DFT results

DFT (PBEsol) gives Cd₂S₂Te₃Zn₃ in R3m (at 1.5 gigapascals) (remark: doubtful: the gap is so narrow that the bands may be crossed or inverted) a calculated lowest direct band-gap energy E_dir of 0.041 eV.
hybrid DFT (HSE06) predicts that Mg₃O₄Zn in Pm3̄m has a calculated lowest direct band-gap energy E_dir of 5.185 eV.
DD-RSH-CAM+SOC predicts that Ba5Sb2OTe in P4/mmm has a calculated lowest direct band-gap energy E_dir of 1.047 eV.
DSH predicts that Na6OS2 in P-3m1 has a calculated lowest direct band-gap energy E_dir of 4.273 eV.
LC-ωPBE predicts that anti-Ruddlesden-Popper Ca₄OSb₂ in I4/mmm has a calculated lowest direct band-gap energy E_dir of 6.191 eV.
TPSSh predicts that S in Cmcm (at 2 GPa) has a calculated lowest direct band-gap energy E_dir of 1.672 eV.
hybrid DFT (HSE06) predicts that Cd₅S₄Se₂Sn in P3̄m1 (constrained to the Pb₅SnS₄Se₂ lattice) has a calculated lowest direct band-gap energy E_dir of 0.863 eV.
DFT (r2SCAN) predicts that CaO₆SrTeZn in Cm has a calculated lowest direct band-gap energy E_dir of 2.672 eV.